| Formula | Space group | Method | Result |
|---|---|---|---|
| delafossite YCuO2 | R-3m | r²SCAN | mean net atomic charge of Y from Bader analysis 2.23 e; mean net atomic charge of Cu from Bader analysis 0.54 e; mean net atomic charge of O from Bader analysis -1.39 e |
| AgKPuS3 | Cmcm, no. 63 | r2SCAN+rVV10 | mh* along c 0.68 m0; a-axis hole effective mass 3.5 m0 |